Computed values

Gd2Hf4O11 [C222] by r2SCAN => magnetic moment 0.0 μB/atom
trigonal ordered CdI1.75Cl0.25 [P3m1, no. 156] by r2SCAN+rVV10 => magnetic moment 0.0 μB/atom
tetragonal GaRh2NaP [I4mm, no. 107] by r2SCAN+rVV10 => magnetic moment 0.0 μB/atom
orthorhombic AlNiSc4Si4 [Pmmn, no. 59] by r2SCAN => magnetic moment 0.0 μB/atom
tetragonal Au2PbS2 [I41/amd, no. 141] by optB86b-vdW => magnetic moment 0.0 μB/atom
monoclinic AsSeS [P21/c, no. 14] by r2SCAN+D4 => magnetic moment 0.0 μB/atom
rhombohedral ordered Ge0.5Si0.5O2 [R3, no. 146] by r2SCAN => magnetic moment 0.0 μB/atom
BaNiSiP2 [I-4m2] by r2SCAN => magnetic moment 0.0 μB/atom